Simulation summary

At the B2GP-PLYP-D3(BJ)//ωB97X-D3(BJ) level, gaseous BCl2(NH2) (name: aminodichloroborane) (remark: not checked against measurements) shows an adiabatic ionization energy of 10.56 eV. According to r²SCAN-D4//ωB97X-D3(BJ), gaseous InCl2(NEtMe) (name: dichloro(ethylmethylamido)indium) (remark: not checked against measurements; the ion is at best metastable) has an adiabatic ionization energy of 7.72 eV. At the r²SCAN-D4//ωB97X-D3(BJ) level, gaseous CH2F2 (name: difluoromethane) shows an adiabatic ionization energy of 12.08 eV. At the B2GP-PLYP-D3(BJ)//ωB97X-D3(BJ) level, gaseous GeOF2 (name: difluorooxogermanium) (remark: not checked against measurements) shows an adiabatic ionization energy of 11.53 eV, a vertical electron affinity of 1.07 eV and an adiabatic electron affinity of 2.41 eV. According to PBE0-D3(BJ)//ωB97X-D3(BJ), gaseous c-C4HF7 (name: heptafluorocyclobutane) (remark: not checked against measurements) has an adiabatic ionization energy (the cation is rearranged) of 10.83 eV, an adiabatic electron affinity (the anion is much stretched) of 0.39 eV and an anion vertical detachment energy (the anion is much stretched) of 3.19 eV. At the CCSD(T)//ωB97X-D3(BJ) level, gaseous Co(CO)2(NO) (name: dicarbonyl(nitrosyl)cobalt) (remark: not checked against measurements) shows an adiabatic ionization energy of 7.68 eV, a vertical electron affinity of 1.32 eV, an adiabatic electron affinity of 1.84 eV and an anion vertical detachment energy of 2.33 eV. According to r²SCAN-D4//ωB97X-D3(BJ), gaseous c-C5F8 (name: octafluorocyclopentene) has an adiabatic ionization energy of 10.70 eV. At the B2GP-PLYP-D3(BJ)//ωB97X-D3(BJ) level, gaseous BH2(NEt2) (name: (diethylamino)borane) (remark: not checked against measurements) shows an adiabatic ionization energy of 8.87 eV. According to ωB97M-V//ωB97X-D3(BJ), gaseous [TaF5]2 (name: tantalum pentafluoride dimer) (remark: not checked against measurements) has an adiabatic ionization energy of 13.02 eV, a vertical electron affinity of 1.18 eV, an adiabatic electron affinity of 2.05 eV and an anion vertical detachment energy of 3.23 eV. According to B2GP-PLYP-D3(BJ)//ωB97X-D3(BJ), gaseous c-C4H2F6 (name: 1,1,2,2,3,3-hexafluorocyclobutane) (remark: not checked against measurements) has an adiabatic ionization energy (the cation is rearranged) of 10.77 eV. At the ωB97M-V//ωB97X-D3(BJ) level, gaseous GaH2(PMe3) (name: dihydrido(trimethylphosphine)gallium) (remark: not checked against measurements) shows an adiabatic ionization energy of 5.21 eV. According to ωB97M-V//ωB97X-D3(BJ), gaseous TaCl4(NHtBu) (name: (tert-butylamido)tetrachlorotantalum) (remark: not checked against measurements; the ion is at best metastable) has an adiabatic ionization energy of 8.68 eV.